Simulation summary

HSE06 with spin-orbit coupling where it matters, at 300 K run on RuBe₃AlB [No. 160] finished: n-type DOS effective mass md* at the HSE06 level = 0.63 m_e
r2SCAN run on (1 1 0) Tl₂Ag₂HgZn₃As₄Se₁₂ surface [No. 5] finished: surface formation energy = 0.3 J/m^2
r2SCAN run on Hf6ON2 [P-31m] finished: cell volume per atom = 15 Å³ per atom
r2SCAN run on Ga₆ON₅ [No. 156] finished: ρλ = 45.1 10⁻¹⁶ Ω m², minimum ρλ over the transport axes = 32.7 10⁻¹⁶ Ω m², worst-axis ρλ product = 188.9 10⁻¹⁶ Ω m², signed spin polarisation of the current (majority +, minority −) = 0.00 %
an independent-particle absorption spectrum (r²SCAN, shifted to HSE06's gap) run on CoOs2As6 [P-1], gap: HSE06, wavelength: 248, thickness: 500 finished: calculated blueshift of the optical absorption onset from the electronic band gap = 0.29 eV, n(248 nm) = 3.33, birefringence (λ = 248 nm) = 0.500
HSE06 run on MgZnS₂ [No. 115] finished: calculated min. direct gap = 3.82 eV
r²SCAN+rVV10 run on InSb-IV [Cmcm] finished: total magnetic moment per atom = 0.0 Bohr magnetons per atom
r2SCAN run on Ca₂Rh₃Sb [No. 166] finished: formation energy from the elements = -0.7 eV/atom
HSE06 run on CsRb5BaSi8O20 [Cm] finished: calculated min. direct gap = 5.86 eV, calculated E_gap with SO coupling = 5.77 eV
r2SCAN run on (0 1 1) HfSnO₄ surface [No. 14] finished: surface formation energy = 1.6 J/m^2
r²SCAN+U run on Cu₃Pt₂O₅ [No. 84] finished: ρ_calc = 9.42 g cm⁻³
r²SCAN+rVV10 run on Ra₆Pt₂TlBi [No. 38] finished: cell volume per atom = 44 Å³ per atom
r²SCAN+rVV10 run on TlSb2I3 [C2/m], (001) surface finished: surface formation energy = 0.1 J/m^2
r2SCAN run on BeMo3Se4 [P1] finished: formation energy from the elements = -0.6 eV/atom
PBEsol, with independent particles run on Hf₅Si₃B [No. 193], gap: HSE06, wavelength: 365, period: 100, width: 30, height: 150 finished: real part of the film's complex refractive index at 365 nm = 2.89, film extinction coefficient at 365 nm = 2.64
r2SCAN run on Zr₅Si₄O₂S₄ [No. 107] finished: cell volume per atom = 16 Å³ per atom
r²SCAN+rVV10 run on alpha-MnTe [P63/mmc], (10-11) surface finished: surface formation energy = 0.7 J/m^2
r²SCAN+rVV10 run on (3 1 0) SbI₄ surface [No. 215] (remark: perhaps lowered by a distortion) finished: surface formation energy = 0.1 J/m^2
r2SCAN run on Pb3O4 [P42/mbc] finished: r2SCAN-BTE κl ∥ a at 300 K = 1.39 W/mK, lattice contribution to the thermal conductivity along b at 300 K (Boltzmann transport, r2SCAN meta-GGA) = 1.39 W/mK, c-axis lattice thermal conductivity at 300 K from the Boltzmann transport equation with r2SCAN = 2.18 W/mK, phonon mean-free-path at a normalised accumulated thermal conductivity of 0.5 at 300 K (Peierls–Boltzmann equation, r²SCAN) = 18.9 nm, average lattice thermal conductivity κL at 300 K without isotope scattering (Boltzmann transport equation, r2SCAN) = 1.66 W/mK, 4ph scattering rate Γ_4ph normalised by the total rate for heat-carrying modes at 300 K (BTE with r2SCAN force constants) = 22.0 %
Boltzmann equation in r²SCAN+U run on Sr₇Mn₄O₁₃ [No. 14] finished: relative contribution of phonon coherences to the lattice thermal conductivity at 300 K (BTE, r2SCAN+U) = 24.71 %, mean fractional linewidth ⟨Γ/ω⟩ at T = 300 K from the r2SCAN+U phonon Boltzmann equation = 2.71 %
PBEsol+DMFT at 600 K with no U on the anions, paramagnetic, at long wavelengths run on Fe₃RhO₆ [No. 146], double counting: following, bands: pbesol, kelvin: 600, wavelength: 633 finished: DMFT refractive index n in the long-wavelength limit = 2.45
PBEsol run on GaCr₁₂N₆ [No. 148] finished: total magnetic moment per atom = 0.0 Bohr magnetons per atom
DD-r²SCANH run on α-aluminum fluoride finished: Eg^dir − Eg (DD-r2SCANH) = 0.00 eV
r2SCAN run on Os₃IrB₄ [No. 187] finished: K0 = 361 GPa